First-principles data

Compound, Symmetry, Method, Result
K3Te2Se, P-62m, r2SCAN+rVV10, energy of formation -1.03 eV per atom
AuSrGe, "Imm2, #44", GGA-PBE, volume 24.0 Å³ per atom